DFT results

| compound | symmetry | system | method | remark | result |
|---|---|---|---|---|---|
| ZnCu2O3 | #22 | - | r²SCAN+rVV10 | - | magnetic moment 0.00 μB per atom |
| cubic CrK2F6 | #225 | - | r²SCAN+U | the magnetic order is undecided | magnetic moment 0.22 μB per atom |
| Li7Rh2Cd4Ge3 | P-4m2 | - | DFT-r2SCAN | - | density 6.13 g/cm³; cohesive energy 2.73 eV/atom; states at Fermi level 0.36 per eV per atom |
| Fe2BaO4 | #46 | double counting: following, kelvin: 600 | PBEsol+DMFT at 600 K | - | magnetic ions' share of the states at the poorer edge of the gap by DMFT, taken as 0 if there is no gap or a wide band sets it 41 % |
| PaCCl | #129 | - | r²SCAN+rVV10 | - | magnetic moment 0.00 μB per atom |
| AlCu3Li2 | #123 | - | DFT-r2SCAN | - | magnetic moment 0.00 μB per atom |
| TlLiS2 | #33 | - | r²SCANh | - | calculated band gap 2.23 eV |
| AcOI | #129 | - | r²SCAN+rVV10 | - | density 7.35 g/cm³; energy above competing phases -191 meV/atom; cohesive energy 5.82 eV/atom |
| GaSc | #141 | - | DFT-PBE | - | density 4.72 g/cm³; cohesive energy 3.98 eV/atom; states at Fermi level 0.95 per eV per atom |
| BaBe2B2O6 | #70 | - | the Bethe-Salpeter equation (on r²SCAN's bands) | - | binding energy of the lowest singlet exciton by the Bethe-Salpeter equation 1.304 eV; separation of the lowest singlet from the first that isn't dark 196 meV; height of the lowest singlet exciton above the lowest triplet 191.4 meV |
| PtScSi | #189 | - | DFT-r2SCAN | - | formation energy -1.22 eV per atom |
| MnCrSb2 | #51 | - | DFT-PBE | - | magnetic moment 0.82 μB per atom |
| PdNiCs2Cl6 | #164 | - | r²SCAN+U | - | largest atomic moment 1.67 μB; magnetisation 0.00 T; lead of parallel spins over the best other order -90.9 meV per magnetic atom |
| La4C2Cl5 | #71 | - | r²SCAN+rVV10 | - | volume 24.5 Å³ per atom |
| SnInKS4 | #11 | - | r²SCAN+rVV10 | - | volume 26.3 Å³ per atom |
| NbCrF6 | #139 | - | r²SCAN+U | - | density 3.13 g/cm³; energy above competing phases 41 meV/atom |
| ThZn2Se4 | #66 | - | r²SCAN+rVV10 | - | shear modulus 35 GPa; Young's modulus 90 GPa |
| TlLaO2 | R-3m | - | r²SCAN+rVV10 | - | density 8.08 g/cm³; energy above competing phases 21 meV/atom; cohesive energy 5.64 eV/atom |
| Al3RhSc2 | #166 | - | r²SCAN, harmonic | - | lowest optical phonon at Γ (negative if imaginary) by r2SCAN 124 cm⁻¹; highest phonon at Γ without the LO shift by r2SCAN 452 cm⁻¹; lowest phonon among the waves that double the cell (negative if imaginary) by r2SCAN 82 cm⁻¹; most imaginary phonon (negative, or 0 if there is none) by r2SCAN 0 cm⁻¹; top of the phonon spectrum by r2SCAN 469 cm⁻¹; mean phonon frequency by r2SCAN 221 cm⁻¹ |
| CuYTeSe | #156 | - | DFT-r2SCAN | - | volume 25.9 Å³ per atom |
| Pt16Zr6Si7 | #225 | - | DFT-r2SCAN | - | density 14.04 g/cm³; energy above competing phases 49 meV/atom; cohesive energy 6.47 eV/atom; states at Fermi level 0.35 per eV per atom |
| PbTeO3 | P41 | - | DFT-r2SCAN | - | shear modulus 21 GPa; Young's modulus 53 GPa |
| Ti3Cs4F12 | #71 | - | r²SCAN+U | - | calculated least direct gap 0.17 eV |
| BeLiKF4 | #159 | - | DFT-r2SCAN | - | density 2.32 g/cm³; energy above competing phases -1 meV/atom; cohesive energy 4.72 eV/atom |